DFT results

Calculations on the surface reaction SiH2Cl2* → SiHCl2* + H* on the (110) face of CsCl-type RuSi with mixed Ru–Si termination and 16.5 preadsorbed Ru per nm² (cell cross-section 0.97 nm^2) with rev-vdW-DF2 (remark: this method missed its lab check on clean surfaces' barriers; the surface itself rearranges; the program warned about an electronic state; no saddle was found on the path; it binds differently on the clean surface; further bonds break past the saddle) yield an E_max(covered) − E_max(clean) along the proposed path, each referenced to the gas of 0.74 eV.